First-principles data

We ran r²SCAN on the (21-32) twin boundary in WC-type MoP (remark: not checked against measurements) and found that its grain boundary energy (γ$_{gb}$) is 1.968 J/m2 and its areal excess volume is 0.24 angstrom.